## 4H-SiC, silicon-scandium pair (Si_C–Sc_Si), 4H polytype, charge +3, Cs symmetry, local vibrational mode: the highest of 3, mostly of atoms other than the defect's Si, in a phonon gap
DFT-r2SCAN results
remark: its lab check passed, but had no case like this
harmonic vibrational frequency shift on substituting ³⁰Si for the defect's ²⁸Si: -0.5 cm-1

## CH2 adsorbed on Ru(0001) already carrying 11.8 F adatoms per square nanometre, lateral cell area: 1.02 nm²
rev-vdW-DF2 results
remark: this method missed its lab check on clean surfaces
formation energy (reference species: CH4(g), H2(g)): 1.27 eV
change in adsorption energy relative to the clean surface (positive = weaker binding): 0.86 eV

## AlN, arsenic interstitial (As_i), uncharged, spin moment 1 μ_B per defect, 1e20 defects per cm³
r²SCAN + T-matrix and Boltzmann transport results
remark: this method missed its lab check; leaves out scattering by the defect's spin or reorientation
average inverse phonon lifetime due to defects at 2 THz: 3.7 ns⁻¹
average inverse phonon lifetime due to defects at 3 THz: 140 ns⁻¹
average inverse phonon lifetime due to defects at 4 THz: 300 ns⁻¹
average inverse phonon lifetime due to defects at 6 THz: 160 ns⁻¹
average inverse phonon lifetime due to defects at 8 THz: 170 ns⁻¹
average inverse phonon lifetime due to defects at 12 THz: 190 ns⁻¹

## CHCHCHCCHCH(ads) → CHCHCCHCCH(ads) + H(ads) on the Rh(100) surface
harmonic transition-state theory on RPBE//rev-vdW-DF2 results
log10 of the rate constant of the forward reaction in s⁻¹ at 200 °C: 6.9
log10 of the rate constant of the forward reaction in s⁻¹ at 300 °C: 8.0
log10 of the rate constant of the forward reaction in s⁻¹ at 400 °C: 8.7
log10 of the reverse rate constant in s⁻¹ at 300 °C, per site at unit coverages: 5.4

## NbAl3 [#139], silver diffusing by the vacancy mechanism, replacing aluminum, with an aluminum-site vacancy as its partner
PBEsol on r²SCAN geometries results
remark: the same calculation in r2SCAN missed its lab check
activation energy of diffusion at a fixed vacancy concentration: 1.64 eV

## CH3 on Al-precovered (17.1 nm⁻²), Al-terminated Al3Ti(110), lateral cell area: 1.4 nm²
optB88-vdW//rev-vdW-DF2 results
remark: the same calculation in rev-vdW-DF2 missed its lab check on clean surfaces
E_ads (negative if bound): -2.01 eV
change in adsorption energy relative to the clean surface (positive = weaker binding): -0.06 eV

## magnesium- and titanium-codoped wurtzite GaN, with 8.33% and 8.33% of cation sites occupied, respectively, (0001) film, +2% biaxial strain, Ga40Mg4Ti4N48 SQS cell, homogeneous polarization switching via the h-BN-like structure
DFT (LDA) results
remark: the same calculation in r2SCAN+rVV10 missed its lab check; real films switch at far lower fields
intrinsic coercive field for forward switching, from the steepest slope of the energy path: 28.2 MV/cm
intrinsic coercive field for backward switching, from the steepest slope of the energy path: 27.2 MV/cm

## GaP [#216], nickel replacing gallium at the phosphorus core of the Lomer edge dislocation, Burgers vector 1/2⟨110⟩, line along ⟨110⟩, glide plane (001), core structure: 5/7 ring, one defect per 15.4 Å of line
HSE06 on r²SCAN geometries results
remark: the same calculation in r2SCAN missed its lab check in Si; may be much too strong, as the cell's other dislocations add to the shear; includes the potential of a charged line, which depends on the cell; the crystal between the cell's cores is strongly sheared
binding energy to the dislocation (positive = attractive) at a Fermi level 0.37 eV above the VBM: 0.86 eV
binding energy to the dislocation (positive = attractive) at a Fermi level 1.59 eV above the VBM: 1.32 eV

## BN [F-43m], Mn on B's site, charge 0, spin 2, about D2d symmetry, nucleus: B with 4 N at 1.56 Å, 3.62 Å from the atom with the most spin, mean of 6 alike
DFT-HSE06 results
remark: the ground state is unsure; in a test radical the isotropic part was over 25% off the all-electron value
isotropic hyperfine parameter a for ¹¹B: 0.02 MHz
b(¹¹B) (A∥ = a + 2b): 0.55 MHz

## pristine (111) facet of Ag, ordered monolayer of the phosphonic acid C11H25O3P (R-PO(OH)2 → RPO3H* + ½ H2, R = undecyl), 1-molecule cell, 4.63 molecules/nm²
BEEF-vdW on rev-vdW-DF2 geometries results
remark: not checked against measurements
reaction energy per molecule relative to the uncoated surface and gas-phase molecules (negative = favorable): -1.25 eV
work function of the surface without the monolayer: 4.65 eV

## clean Ge(001)-(2×1), reaction SiH3CH3(g) → SiH2CH3* + H* (dissociative adsorption; SiH2CH3 goes to the P atom and H to the Ge atom) at the two atoms of one dimer (bare Ge and bare P), lateral cell area of 2.56 nm²
HSE06-D3(BJ)//r²SCAN+rVV10 results
remark: not checked against measurements; its electronic state is in doubt
precursor-state adsorption energy before reaction (negative = bound): -0.55 eV
overall reaction energy, from the separated reactants to the product: -1.63 eV

## cubic diamond (C), magnesium–vacancy pair (Va_C–Mg_C), charge +1, spin 3/2, about C2h symmetry, nucleus: Mg with 6 C at 2.09 to 2.10 Å, part of the defect, 2.1 Å from the atom with the most spin
PBEsol on HSE06 geometries results
remark: a state with opposed spins is lower; the ground state is unsure; not a gapped ground state in this method
e²qQ/h for ²⁵Mg: -23.9 MHz
spin density integrated over the atom's Voronoi cell: 0.158 electrons